tetragonal Y2PdAu3Ga4 [P-4m2, #115] by r2SCAN -> spectral extent of optical hyperbolicity 0.00 eV, mean imaginary part of the interband dielectric function from 800 to 2500 nm 30
tetragonal Ti3TaNi2 [P4/mmm, #123] by r2SCAN -> spectral extent of optical hyperbolicity 0.00 eV, mean imaginary part of the interband dielectric function from 800 to 2500 nm 54
tetragonal BaAgAu2Si [P4/mmm, #123] by r2SCAN -> spectral extent of optical hyperbolicity 0.00 eV, mean imaginary part of the interband dielectric function from 800 to 2500 nm 7.0
orthorhombic SnBi [Fmmm, #69] by r2SCAN+rVV10 -> spectral extent of optical hyperbolicity 0.00 eV, mean imaginary part of the interband dielectric function from 800 to 2500 nm 61
rhombohedral Sn4SbP2 [R-3m, #166] by r2SCAN+rVV10 -> spectral extent of optical hyperbolicity 0.00 eV, mean imaginary part of the interband dielectric function from 800 to 2500 nm 66
trigonal Zr8C3Sb2N3 [P-3m1, #164] by r2SCAN -> spectral extent of optical hyperbolicity 0.00 eV, mean imaginary part of the interband dielectric function from 800 to 2500 nm 43
monoclinic Sb4As3Se [Pm, #6] by r2SCAN+rVV10 -> spectral extent of optical hyperbolicity 0.00 eV, mean imaginary part of the interband dielectric function from 800 to 2500 nm 64
monoclinic Ba2PtAg [P21/m, #11] by r2SCAN -> spectral extent of optical hyperbolicity 0.00 eV, mean imaginary part of the interband dielectric function from 800 to 2500 nm 12
tetragonal BaSr2LaPd [P4/mmm, #123] by r2SCAN -> spectral extent of optical hyperbolicity 0.00 eV, mean imaginary part of the interband dielectric function from 800 to 2500 nm 26
orthorhombic La2ScAg [Imm2, #44] by r2SCAN -> spectral extent of optical hyperbolicity 0.00 eV, mean imaginary part of the interband dielectric function from 800 to 2500 nm 47
tetragonal Fe4Al3 [I4/mmm, #139] by r2SCAN -> spectral extent of optical hyperbolicity 0.00 eV, mean imaginary part of the interband dielectric function from 800 to 2500 nm 47
tetragonal Zn5Al [P4/mmm, #123] by r2SCAN -> spectral extent of optical hyperbolicity 0.00 eV, mean imaginary part of the interband dielectric function from 800 to 2500 nm 67
trigonal NiCrCl6 [P-31m, #162] by r2SCAN+U+rVV10 -> spectral extent of optical hyperbolicity 0.00 eV, mean imaginary part of the interband dielectric function from 800 to 2500 nm 1.9
Cu5AuGa2 [I4/mmm] by r2SCAN -> spectral extent of optical hyperbolicity 0.00 eV, mean imaginary part of the interband dielectric function from 800 to 2500 nm 16
LaCuAuGa2 [Imm2] by r2SCAN -> spectral extent of optical hyperbolicity 0.00 eV, mean imaginary part of the interband dielectric function from 800 to 2500 nm 40
monoclinic NbNi6Zn5 [P2/m, #10] by r2SCAN -> spectral extent of optical hyperbolicity 0.00 eV, mean imaginary part of the interband dielectric function from 800 to 2500 nm 45
tetragonal TaNb2Ga [P4/mmm, #123] by r2SCAN -> spectral extent of optical hyperbolicity 0.00 eV, mean imaginary part of the interband dielectric function from 800 to 2500 nm 44
Ca2Ni2Zn [C2/c] by r2SCAN -> spectral extent of optical hyperbolicity 0.00 eV, mean imaginary part of the interband dielectric function from 800 to 2500 nm 35
LaPt4GaAl2 [R-3m] by r2SCAN -> spectral extent of optical hyperbolicity 0.10 eV, mean imaginary part of the interband dielectric function from 800 to 2500 nm 38
hexagonal ErTc2 [P63/mmc, #194] by r2SCAN -> spectral extent of optical hyperbolicity 0.00 eV, mean imaginary part of the interband dielectric function from 800 to 2500 nm 65
Ca2Ir4Ga3Ge [P-4m2] by r2SCAN -> spectral extent of optical hyperbolicity 0.00 eV, mean imaginary part of the interband dielectric function from 800 to 2500 nm 33
tetragonal Sc2Zr2Zn [I4/mmm, #139] by r2SCAN -> spectral extent of optical hyperbolicity 0.00 eV, mean imaginary part of the interband dielectric function from 800 to 2500 nm 47
hexagonal LaZn2 [P63/mmc, #194] by r2SCAN -> spectral extent of optical hyperbolicity 0.00 eV, mean imaginary part of the interband dielectric function from 800 to 2500 nm 52
monoclinic Mg7Cu2Ga2 [C2/m, #12] by r2SCAN -> spectral extent of optical hyperbolicity 0.00 eV, mean imaginary part of the interband dielectric function from 800 to 2500 nm 75